La3AgAu intermetallic in Cmcm by r2SCAN meta-GGA → average nearest-neighbor distance around Ag (CN = 8) 3.275 Å
calcium gold silicide Ca3Au8Si3 in P-1, substitutional copper on the gold site (Cu_Au) (site 4 of 4), 1 out of 16 by HSE06 hybrid DFT → electronic density of states near the Fermi level (within about 0.4 eV) 0.305 states/eV per atom
PtIn2 intermetallic in I4/mcm, (101) surface plane, 8.5 Å thin film by r2SCAN meta-GGA → electronic density of states near the Fermi level (within about 0.2 eV) 0.466 states/eV per atom
SrPtZn in P63/mmc, (11-20) surface, 8.7 Å film by HSE06 hybrid DFT → calculated E_gap 0.00 eV
Ti8CN4 in R-3m, neutral titanium vacancy (V_Ti) (4-fold site), 26-atom host supercell by r²SCAN+D3(BJ) → electronic density of states near the Fermi level (within about 0.4 eV) 0.481 states/eV per atom
PdAuSn intermetallic in I4mm, (110) surface plane, 7.5 Å thin film by HSE12s (remark: doubtful: it includes the strain energy of another functional's geometry) → E_surf 0.57 J/m²
Ba3ZrTi2O9 in Amm2, H substituting for O (next to 1 Ti), 1 in 18 by HSE06 hybrid DFT → calculated largest eigenvalue gap in the neighborhood of the Fermi level 3.243 eV, calculated E_gap (HOMO-LUMO) 0.000 eV
BaYSe2F in P4/mmm by r2SCAN meta-GGA → cell parameter a 5.588 Å, cell parameter along the c axis 4.355 Å
rubidium magnesium cadmium fluoride Rb2MgCdF6 in Fm-3m, substitutional mercury on the cadmium site (Hg_Cd), 1 out of 4 by DFT (PBEsol) → calculated largest eigenvalue gap in the neighborhood of the Fermi level 3.867 eV, calculated E_gap (HOMO-LUMO) 3.867 eV
RuFeTe4 in P2/m, neutral Ru vacancy, 24-atom cell, from the pure elements by SevenNet-0 (machine-learned potential) → ΔEf 0.75 eV
barium zirconate in I4/mcm by DFT (PBEsol) → elastic stiffness coefficient c11 264.4 GPa, elastic stiffness coefficient c12 93.29 GPa, elastic stiffness coefficient c13 94.57 GPa, elastic stiffness coefficient c33 324.0 GPa
Zr4AlC2Sb in P-6m2 by r2SCAN meta-GGA → electronic density of states near the Fermi level (within about 0.4 eV) 0.390 states/eV per atom
Mg2Pt4Pd2B in I4/mmm, (101) surface, 13.9 Å film by r2SCAN meta-GGA → E_surf 1.72 J/m²
La5YAg4 intermetallic in P4/mmm, (110) surface plane, 5.3 Å thin film by HSE06 hybrid DFT → work function 2.75 eV
tantalum molybdenum sulfide TaMo4S10 in Cm, neutral sulfur vacancy (V_S) (site 5 of 10), 30-atom host supercell by rVV10 → electronic density of states near the Fermi level (within about 0.4 eV) 0.286 states/eV per atom
Ga8P3As5 in Cm by DFT (PBEsol) → calculated largest eigenvalue gap in the neighborhood of the Fermi level 0.872 eV, calculated E_gap (HOMO-LUMO) 0.872 eV
NaLiInGaS4 in I-4 by DFT (PBEsol) → cell volume per atom 23.1 Å^3/atom
stannite-type Cu2CdSnTe4, substitutional iron on the copper site (Fe_Cu), 25% Fe substitution by r2SCAN meta-GGA (remark: doubtful: the moment doesn't fit the electron count, so bands are partly filled on this k-mesh) → total magnetic moment per cell 3.125 Bohr magnetons, largest atomic spin magnetic moment 3.073 Bohr magnetons
TaIrRh intermetallic in P63/mmc, neutral iridium-on-tantalum antisite defect (Ir_Ta), 36-site supercell, all Δμ = 0 relative to the elemental phases by N12 (remark: doubtful: it includes the strain energy of another functional's geometry) → ΔEf 2.66 eV
calcium metagermanate perovskite(001) in Pnma, 5.3 Å thin film by HISS (remark: doubtful: it includes the strain energy of another functional's geometry) → E_surf 0.97 J/m²
Nb6Mo5Ge in C2/m by r²SCAN+rVV10+SOC → electronic density of states near the Fermi level (within about 0.4 eV) 0.585 states/eV per atom
Mn3CoNi4Al8 in I4/mmm by DFT (PBEsol) → electronic density of states near the Fermi level (within about 0.4 eV) 0.577 states/eV per atom, spin polarization near the Fermi level -24.49 %, largest atomic spin magnetic moment 1.742 Bohr magnetons, magnetocrystalline anisotropy per atom (positive favours an easy axis over an easy plane) 0.053 meV/atom, MAE per unit volume (positive for easy-axis anisotropy) 0.719 MJ/m³, element-resolved orbital moment for the most magnetic element 0.027 Bohr magnetons
Ru2CoAl3 intermetallic in Fmmm by SCAN+rVV10 (remark: doubtful) → electronic density of states near the Fermi level (within about 0.4 eV) 0.549 states/eV per atom
PtNi3 intermetallic in R-3m by PBEsol+DMFT → maximum long-time d-shell magnetic moment in the paramagnetic phase 0.445 Bohr magnetons, largest unscreened (instantaneous) d-shell local moment 1.066 Bohr magnetons, quasiparticle mass enhancement 2.520